Compound; Space group; Case; experiment; Method; Remark; Static dielectric constant κ
cubic tricesium hexafluoroaluminate; #225; ε_[110] = -0.5%, uniaxial; -; PBEsol; -; 12.2
Cs2ClBr; R-3m; -; -; PBEsol; -; 5.9
Zn2CdS2Se; #44; lattice fixed to that of MgZn2S2Se; -; PBEsol; doubtful; 9.6
MgZnO2; P3m1; at 4 GPa; -; PBEsol; -; 7.3
GeC (germanium carbide); #156; biaxial ε_∥ = -1.5%, (0001) plane; -; PBEsol; -; 10.9
MoWS4; #187; pressurized to 3 GPa; -; PBE+D3(BJ); -; 13.0
Mg5ZnO6; P2/m; -1.2% uniaxial strain along [001]; -; PBE; -; 12.4
sphalerite zinc telluride; -; ε_biax = +2.25% in the (001) plane, all other strains zero; unstrained ZnTe (cubic, F-43m): static permittivity = 9.7 (298 K); PBEsol; doubtful; 12.3
Al4TeSe2S; #156; -; -; PBE+D3(BJ); -; 9.0
MgSiO3; R3c; -; MgSiO3 (phase not stated): static permittivity = 6 (ceramic, at 1 MHz); PBE; -; 14.0
LiInS2 (lithium indium sulfide); #156; -; -; PBEsol; doubtful; 10.4
AlTaO4; P2/c; -; -; PBEsol; -; 19.4